## the transition state of the gas-phase silylation Co(acac)2 + SiH2Cl2 → Co(SiHCl2)(acac) + Hacac, quartet path; Hacac: acetylacetone (enol), acac: acetylacetonate
ωB97X-D3(BJ) results
incipient H–O bond distance: 1.23 angstrom
Mayer bond index for the forming H-O bond: 0.37

## gas-phase reaction W((CH3)3CN)2(N(CH3)2)2 + CH3OH ⟶ W((CH3)3CNH)((CH3)3CN)(N(CH3)2)2(CH3O), an addition
ωB97X-D3(BJ) results
H···O distance for the cleaved bond in the product: 2.26 angstrom
Mayer's bond order for the ruptured hydrogen-oxygen bond in the reaction product: 0.00
newly formed W–O bond distance in the product: 2.02 angstrom
MBO(W–O) for the new bond in the product: 0.66
newly formed H–N bond distance in the product: 1.01 angstrom
MBO(H–N) for the new bond in the product: 0.93

## transition state of the gas-phase protolysis Ni(dmap)2 + CH3OH → Ni(CH3O)(dmap) + Hdmap, triplet path; Hdmap: 1-dimethylamino-2-propanol, dmap: 1-dimethylamino-2-propoxide
ωB97X-V results
incipient H–O bond distance: 1.23 angstrom
Mayer bond index for the forming H-O bond: 0.48

## gas-phase silylation Ir(acac)(CO)2 + SiHCl3 → Ir(SiCl3)(CO)2 + Hacac, Hacac: acetylacetone (enol), acac: acetylacetonate
ωB97X-D3(BJ) results
remark: an atom bridges the metal and another atom in the product
d(H–O) of the new bond in the second product: 1.01 angstrom
MBO(H–O) for the new bond in the second product: 0.86

## pre-reactive complex of CH3CH(CH3)OH and Cu(acac)2 on the gas-phase protolysis path eliminating acacH to give Cu(CH3CH(CH3)O)(acac), doublet; Hacac: acetylacetone (enol), acac: acetylacetonate
ωB97X-D3(BJ) results
H-O bond distance (bond that forms during the reaction): 2.66 angstrom
Mayer bond order (MBO) of the H–O bond created during the reaction: 0.00

## transition state for the gas-phase protolysis reaction Si(OCH3)2(OH)2 + H2O → Si(OCH3)(OH)3 + CH3OH, on the singlet surface
ωB97X-D3(BJ) results
incipient H–O bond distance: 1.13 angstrom
Mayer bond index for the forming H-O bond: 0.56

## pre-reactive complex for the protonolysis reaction Hf(CH3O)(NH2)3 + NH3 → Hf(NH2)4 + CH3OH in the gas phase, S = 0
ωB97X-D3(BJ) results
H-O bond distance (bond that forms during the reaction): 3.05 angstrom
Mayer bond order (MBO) of the H–O bond created during the reaction: 0.00

## transition state for the gas-phase protolysis reaction Si(OCH3)4 + CH3SH → Si(OCH3)3(SCH3) + CH3OH, on the singlet surface
ωB97X-D3(BJ) results
incipient H–O bond distance: 1.08 angstrom
Mayer bond index for the forming H-O bond: 0.59